First-principles data

a-InGaZnO$_4$ (cooling rate 270 K/ps), Zn atom (bonded to 4 O at 1.89 to 2.11 Å), sample 7, generated by quenching, no defect introduced; LAK on r2SCAN geometries (remark: such values missed their lab check; a learned potential made the glass; the sign means little, as η is near 1); ⁶⁷Zn NMR quadrupolar coupling parameter C_Q -26.5 MHz